Calculated properties

- PtSr on a-Al2O3: DFT (r2SCAN) (remark: a learned potential made the glass) work function of the parted electrode 2.50 eV, unrelaxed work of separation 1.95 J/m²
- Ir3Ni on a-ZrO2: DFT (r2SCAN) (remark: a learned potential made the glass) work function of the parted electrode 4.96 eV, unrelaxed work of separation 1.92 J/m²
- Ru on a-HfO2: DFT (r2SCAN) (remark: a learned potential made the glass) work function of the parted electrode 4.50 eV, unrelaxed work of separation 2.03 J/m²
- Mg3Al on a-HfSiO4: DFT (r2SCAN) (remark: a learned potential made the glass) work function of the parted electrode 3.50 eV
- CuSn on a-HfO2: DFT (r2SCAN) (remark: a learned potential made the glass) work function of the parted electrode 4.30 eV, unrelaxed work of separation 0.366 J/m²
- TaSi3 on a-Al2O3: DFT (r2SCAN) (remark: a learned potential made the glass) work function of the parted electrode 4.62 eV, unrelaxed work of separation 1.29 J/m²
- AlIr on a-ZrO2: DFT (r2SCAN) (remark: a learned potential made the glass) work function of the parted electrode 4.29 eV, unrelaxed work of separation 2.89 J/m²
- Pt3Pd on a-Al2O3: DFT (r2SCAN) (remark: a learned potential made the glass) work function of the parted electrode 5.17 eV, unrelaxed work of separation 1.17 J/m²
- Hf3Be on a-ZrO2: DFT (r2SCAN) (remark: a learned potential made the glass) work function of the parted electrode 3.68 eV, unrelaxed work of separation 4.40 J/m²
- PdPt on amorphous ZrO2: DFT (r2SCAN) (remark: a learned potential made the glass) work function of the parted electrode 4.97 eV, unrelaxed work of separation 1.31 J/m²
- La3Au on a-HfO2: DFT (r2SCAN) (remark: a learned potential made the glass) work function of the parted electrode 2.67 eV
- Al3Ca on amorphous HfO2: DFT (r2SCAN) (remark: a learned potential made the glass) work function of the parted electrode 2.79 eV, unrelaxed work of separation 2.04 J/m²
- Pt3Re on a-Al2O3: DFT (r2SCAN) (remark: a learned potential made the glass) work function of the parted electrode 5.13 eV, unrelaxed work of separation 1.26 J/m²
- CaSi on a-HfSiO4: DFT (r2SCAN) (remark: a learned potential made the glass) work function of the parted electrode 2.70 eV, unrelaxed work of separation 2.13 J/m²
- AlTi on a-HfSiO4: DFT (r2SCAN) (remark: a learned potential made the glass) work function of the parted electrode 3.97 eV, unrelaxed work of separation 1.45 J/m²
- Mg3Ir on a-ZrO2: DFT (r2SCAN) (remark: a learned potential made the glass) work function of the parted electrode 3.29 eV
- IrPd on a-HfO2: DFT (r2SCAN) (remark: a learned potential made the glass) work function of the parted electrode 4.68 eV, unrelaxed work of separation 1.26 J/m²
- Y on a-HfO2: DFT (r2SCAN) (remark: a learned potential made the glass) work function of the parted electrode 3.08 eV
- Mg3Ba on a-HfSiO4: DFT (r2SCAN) (remark: a learned potential made the glass) work function of the parted electrode 2.22 eV
- Ni on a-HfSiO4: DFT (r2SCAN) (remark: a learned potential made the glass) work function of the parted electrode 4.39 eV, unrelaxed work of separation 1.09 J/m²
- Mg3Ca on amorphous HfO2: DFT (r2SCAN) (remark: a learned potential made the glass) work function of the parted electrode 2.92 eV
- Au3Ir on a-Al2O3: DFT (r2SCAN) (remark: a learned potential made the glass) work function of the parted electrode 5.11 eV, unrelaxed work of separation 0.463 J/m²
- AlPt on a-HfSiO4: DFT (r2SCAN) (remark: a learned potential made the glass) work function of the parted electrode 4.48 eV, unrelaxed work of separation 1.30 J/m²
- Au3Pt on amorphous Al2O3: DFT (r2SCAN) (remark: a learned potential made the glass) work function of the parted electrode 5.32 eV, unrelaxed work of separation 0.669 J/m²
- Ir3Ti on a-ZrO2: DFT (r2SCAN) (remark: a learned potential made the glass) work function of the parted electrode 4.35 eV, unrelaxed work of separation 2.54 J/m²
- Hf on a-ZrO2: DFT (r2SCAN) (remark: a learned potential made the glass) work function of the parted electrode 3.54 eV, unrelaxed work of separation 4.61 J/m²
- Re on a-HfSiO4: DFT (r2SCAN) (remark: a learned potential made the glass) work function of the parted electrode 4.54 eV, unrelaxed work of separation 1.57 J/m²
- CrIr on a-HfSiO4: DFT (r2SCAN) (remark: a learned potential made the glass) work function of the parted electrode 4.50 eV, unrelaxed work of separation 1.41 J/m²
- Be on a-HfO2: DFT (r2SCAN) (remark: a learned potential made the glass) work function of the parted electrode 4.13 eV, unrelaxed work of separation 3.29 J/m²
- Nb on amorphous Al2O3: DFT (r2SCAN) (remark: a learned potential made the glass) work function of the parted electrode 3.79 eV, unrelaxed work of separation 2.51 J/m²
- Sr3Ir on amorphous Al2O3: DFT (r2SCAN) (remark: a learned potential made the glass) work function of the parted electrode 2.53 eV
- Cu on a-Al2O3: DFT (r2SCAN) (remark: a learned potential made the glass) work function of the parted electrode 4.30 eV, unrelaxed work of separation 1.10 J/m²